Simulation summary

Formula	Symmetry	Case	Functional	Barrier for electrons from rutile TiO2 by HSE06 [eV]	Barrier for holes from rutile TiO2 by HSE06 [eV]	Limiting barrier from rutile TiO2 by HSE06 [eV]
WMoS4	Pnma	(001) surface, against: TiO2	band alignment (HSE06, as a correction to r2SCAN+rVV10)	0.86	-2.71	-2.71
orthorhombic AlTi4Ge2AsO16(001) slab	Pmma	against: TiO2	band alignment (HSE06, as a correction to r2SCAN+rVV10)	-1.03	0.43	-1.03
monoclinic RuOsS4(010) slab	P2_1/c	against: TiO2	band alignment (HSE06, as a correction to r2SCAN+rVV10)	0.42	-2.77	-2.77